{"formula": "MnCuAl2", "sg": "P4/mmm", "xc": "r²SCAN", "Mn 3d contribution to N(E_F) in states per eV per Mn atom": 0.69, "Cu 3d contribution to N(E_F) in states per eV per Cu atom": 0.081, "Al 3p contribution to N(E_F) in states per eV per Al atom": 0.21}
{"formula": "tetragonal Ti2Ni9Pd", "sg": "P4/mmm", "xc": "r²SCAN", "Ti 3d contribution to N(E_F) in states per eV per Ti atom": 0.35, "Ni 3d contribution to N(E_F) in states per eV per Ni atom": 0.86, "Pd 4d contribution to N(E_F) in states per eV per Pd atom": 0.77}